Computed values

Q: What does DFT-PBE give for the (100) surface plane of AgCu2Sn (Ama2) (4.4 Å film)?
A: The surface energy γ is 0.7 J/m^2.

Q: What does LDA (VWN) give for the (111) surface plane of VAg3 (Pm-3m) (9.5 Å film) (remark: doubtful: it includes the strain energy of another functional's geometry)?
A: The surface energy γ is 1.3 J/m^2.

Task: estimate the DFT (LDA) result for the (010) surface plane of Ba2Sn (Pnma) (11.4 Å film) (remark: doubtful: it includes the strain energy of another functional's geometry).
Answer: surface energy γ 0.5 J/m^2

Task: estimate the DFT (LDA) result for the (10-10) surface plane of WMo2 (P-3m1) (3.8 Å film).
Answer: surface energy γ 3.4 J/m^2